r²SCAN+rVV10 gives Sb4SiTe7 [#164] a number of electrons in occupied 5p states per Te atom of 4.2 and a centroid of the occupied Te 5p PDOS (E_VBM = 0) of -3.12 eV.
r²SCAN predicts that Au2AsP2 [#12] has a number of electrons in occupied 5d states per Au atom of 9.6, an EF-referenced center of mass of the occupied Au 5d partial DOS of -4.43 eV, a number of electrons in occupied 4s states per As atom of 1.8, an EF-referenced center of mass of the occupied As 4s partial DOS of -11.27 eV, a number of electrons in occupied 4p states per As atom of 3.2 and an EF-referenced center of mass of the occupied As 4p partial DOS of -4.49 eV.
r²SCAN+rVV10 gives CaAl2Si2-type BaMg2As2 a number of electrons in occupied 5p states per Ba atom of 6.0, a centroid of the occupied Ba 5p PDOS (E_VBM = 0) of -12.90 eV, a number of electrons in occupied 4s states per As atom of 1.8, a centroid of the occupied As 4s PDOS (E_VBM = 0) of -9.61 eV, a number of electrons in occupied 4p states per As atom of 5.0 and a centroid of the occupied As 4p PDOS (E_VBM = 0) of -1.55 eV.
r²SCAN gives Y3PbC [#221] a number of electrons in occupied 4d states per Y atom of 2.0, a number of electrons in occupied 6s states per Pb atom of 1.5, an EF-referenced center of mass of the occupied Pb 6s partial DOS of -9.23 eV, a number of electrons in occupied 6p states per Pb atom of 3.2, an EF-referenced center of mass of the occupied Pb 6p partial DOS of -2.55 eV and a number of electrons in occupied 2p states per C atom of 3.4.
r²SCAN predicts that KGeON [#29] has a number of electrons in occupied 3p states per K atom of 6.0, a centroid of the occupied K 3p PDOS (E_VBM = 0) of -12.17 eV, a number of electrons in occupied 4s states per Ge atom of 0.7, a centroid of the occupied Ge 4s PDOS (E_VBM = 0) of -8.19 eV, a number of electrons in occupied 4p states per Ge atom of 1.2 and a centroid of the occupied Ge 4p PDOS (E_VBM = 0) of -3.82 eV.
r²SCAN predicts that NaLiRhCl6 [#163] has a number of electrons in occupied 4d states per Rh atom of 7.4, an EF-referenced center of mass of the occupied Rh 4d partial DOS of -2.81 eV, a number of electrons in occupied 3p states per Cl atom of 5.4 and an EF-referenced center of mass of the occupied Cl 3p partial DOS of -2.11 eV.
r²SCAN predicts that MgRuPtSn [#47] has a number of electrons in occupied 4d states per Ru atom of 7.8, an EF-referenced center of mass of the occupied Ru 4d partial DOS of -2.16 eV, a number of electrons in occupied 5d states per Pt atom of 9.2, an EF-referenced center of mass of the occupied Pt 5d partial DOS of -3.82 eV, a number of electrons in occupied 5s states per Sn atom of 1.3 and an EF-referenced center of mass of the occupied Sn 5s partial DOS of -8.89 eV.
r²SCAN+rVV10 gives RbPbCuCl4 [P21/m] a number of electrons in occupied 4p states per Rb atom of 6.0, a centroid of the occupied Rb 4p PDOS (E_VBM = 0) of -10.41 eV, a number of electrons in occupied 6s states per Pb atom of 2.0, a centroid of the occupied Pb 6s PDOS (E_VBM = 0) of -7.40 eV, a number of electrons in occupied 6p states per Pb atom of 1.3 and a number of electrons in occupied 3d states per Cu atom of 9.8.
r²SCAN predicts that KYC8O8 [#124] has a number of electrons in occupied 3p states per K atom of 6.0, a centroid of the occupied K 3p PDOS (E_VBM = 0) of -12.73 eV, a number of electrons in occupied 4d states per Y atom of 1.1, a centroid of the occupied Y 4d PDOS (E_VBM = 0) of -5.46 eV, a number of electrons in occupied 2p states per C atom of 2.2 and a centroid of the occupied C 2p PDOS (E_VBM = 0) of -6.44 eV.
r²SCAN predicts that V5Mo2Ir [#139] has a number of electrons in occupied 3d states per V atom of 3.9, an EF-referenced center of mass of the occupied V 3d partial DOS of -1.86 eV, a number of electrons in occupied 4d states per Mo atom of 5.4, an EF-referenced center of mass of the occupied Mo 4d partial DOS of -2.44 eV, a number of electrons in occupied 5d states per Ir atom of 7.8 and an EF-referenced center of mass of the occupied Ir 5d partial DOS of -4.11 eV.
r²SCAN+rVV10 gives C12H17ClFNO [P21] a number of electrons in occupied 2p states per C atom of 2.9, a centroid of the occupied C 2p PDOS (E_VBM = 0) of -4.59 eV, a number of electrons in occupied 1s states per H atom of 0.7, a centroid of the occupied H 1s PDOS (E_VBM = 0) of -5.35 eV, a number of electrons in occupied 2p states per O atom of 4.8 and a centroid of the occupied O 2p PDOS (E_VBM = 0) of -3.24 eV.
r²SCAN gives Ag3In2Ga [#63] a number of electrons in occupied 4s states per Ga atom of 1.4, an EF-referenced center of mass of the occupied Ga 4s partial DOS of -5.92 eV, a number of electrons in occupied 4p states per Ga atom of 2.2 and an EF-referenced center of mass of the occupied Ga 4p partial DOS of -3.27 eV.
r²SCAN+rVV10 predicts that C13H14BrNO3 [C2] has a number of electrons in occupied 2p states per N atom of 3.5, a centroid of the occupied N 2p PDOS (E_VBM = 0) of -4.78 eV, a number of electrons in occupied 4p states per Br atom of 5.1 and a centroid of the occupied Br 4p PDOS (E_VBM = 0) of -1.43 eV.
r²SCAN predicts that Ba3Sc4O9 [#148] has a number of electrons in occupied 5p states per Ba atom of 5.9, a centroid of the occupied Ba 5p PDOS (E_VBM = 0) of -10.82 eV, a number of electrons in occupied 3d states per Sc atom of 1.3, a centroid of the occupied Sc 3d PDOS (E_VBM = 0) of -2.15 eV, a number of electrons in occupied 2p states per O atom of 5.1 and a centroid of the occupied O 2p PDOS (E_VBM = 0) of -1.59 eV.
r²SCAN predicts that Eu5(BO3)3F [#62] has a number of electrons in occupied 5d states per Eu atom of 0.8, a centroid of the occupied Eu 5d PDOS (E_VBM = 0) of -6.81 eV, a number of electrons in occupied 4f states per Eu atom of 6.9, a centroid of the occupied Eu 4f PDOS (E_VBM = 0) of -0.25 eV, a number of electrons in occupied 2p states per B atom of 1.0 and a centroid of the occupied B 2p PDOS (E_VBM = 0) of -8.31 eV.
r²SCAN+U predicts that kukharenkoite Ba2Ce(CO3)3F has a number of electrons in occupied 2p states per C atom of 1.3, a centroid of the occupied C 2p PDOS (E_VBM = 0) of -7.72 eV, a number of electrons in occupied 2p states per O atom of 4.7, a centroid of the occupied O 2p PDOS (E_VBM = 0) of -4.86 eV, a number of electrons in occupied 2p states per F atom of 5.6 and a centroid of the occupied F 2p PDOS (E_VBM = 0) of -5.05 eV.